We ran r2SCAN+rVV10 on the TiN/o-Hf0.5Zr0.5O2/TiN stack in short circuit ((001)-oriented Pca2_1 film, Ti-terminated (111) electrodes) (8 cation planes thick, ordered alloy, rock-salt TiN strained to fit the film, abrupt single-domain model, polarization counted from cubic fluorite, with Hf in place of all the outermost cations at its top interface, polarized toward the top interface, at the interface that the polarization points away from) (remark: not checked against measurements) and found that its areal density of contacts between oxygen in the film and titanium in the electrode is 22.7 per nm², its shortest O(film)–Ti(electrode) distance is 2.07 Å, its mean contact distance d(O_film–Ti_electrode) is 2.16 Å, its areal density of contacts between zirconium in the film and titanium in the electrode is 13.9 per nm², its shortest Zr(film)–Ti(electrode) distance is 2.91 Å and its mean contact distance d(Zr_film–Ti_electrode) is 3.47 Å.